Simulation summary

When Ni at the Cu position in copper germanide (Cu₃Ge) (P6₃/mmc, no. 194) (1 in 18) is calculated with DFT-PBEsol, the substitutional energy is -0.34 eV.
We ran DFT-r2SCAN on vanadium at the Hf position (4-fold site) in Hf₂Ti₆C₅ (Cm, no. 8) (1 in 4) and found that its substitutional energy is 0.45 eV.
We ran DFT-PBEsol on S at the Cl position in a sheet of RuTlOCl₄ (1 in 16) and found that its substitutional energy is 1.30 eV.
When Sn at the Ge position (site 2 of 3) in wollastonite-type calcium metagermanate (1 in 6) is calculated with MACE-MPA-0 (machine-learned potential), the substitutional energy is 1.42 eV.
We ran MS0 on Hf at the Nb position (next to 8 Mn and 6 Nb) in Nb₃Mn₂Ru (P4/mmm, no. 123) (1 in 12) (remark: doubtful: it includes the strain energy of another functional's geometry) and found that its substitutional energy is -0.62 eV.
We ran DFT-r2SCAN on Ir at the Rh position in RhInBi (F4̄3m, no. 216) (1 in 8) and found that its substitutional energy is 0.53 eV.
When Sr at the Ca position in CaCrMnP₂ (I4̄m2, no. 119) (1 in 5) is calculated with AM05 (remark: doubtful: it includes the strain energy of another functional's geometry), the substitutional energy is 0.40 eV.
When Mn substituting for Ti (14-fold site) in Ti3Co4Zn (R-3m) (1 in 12) is calculated with DFT-PBEsol, the substitutional energy is 0.94 eV.
When In substituting for Ir in NbIr3 (Pm-3m) (1 in 24) is calculated with DFT-PBEsol, the substitutional energy is 1.61 eV.
We ran SevenNet-0 (machine-learned potential) on In at the Ge position (site 7 of 9) in Sn₂Ge₉Si (P3m1, no. 156) (1 in 36) and found that its substitutional energy is 0.28 eV.
When Ni at the Ir position (next to 6 Ir, 4 Mg and 4 Zr) in MgZr₂Ir₃ (P4/mmm, no. 123) (1 in 12) is calculated with DFT-PBEsol, the substitutional energy is 0.82 eV.
When Ta at the Sn position in NaCl-type tin monoselenide (1 in 16) is calculated with r²SCAN+rVV10 (remark: doubtful), the substitutional energy is 1.83 eV.
When Zr at the vanadium position (site 2 of 3) in Ba₅V₅O₁₄ (P3̄m1, no. 164) (1 in 5) is calculated with DFT-r2SCAN (remark: doubtful), the substitutional energy is -1.59 eV.
We ran DFT-r2SCAN on Li substituting for Cd (site 1 of 5) in Cd5ZnS6 (Pm) (1 in 20) and found that its substitutional energy is 0.33 eV.
We ran DFT-PBEsol on Ir at the Al position in Cr3Si-type triniobium aluminide (1 in 8) and found that its substitutional energy is -1.35 eV.
We ran DFT-r2SCAN on As at the Sb position (next to 3 Ca, 1 Hf and 2 Zr) in Ca₂HfZrSb₄ (P2/m, no. 10) (1 in 16) and found that its substitutional energy is -0.68 eV.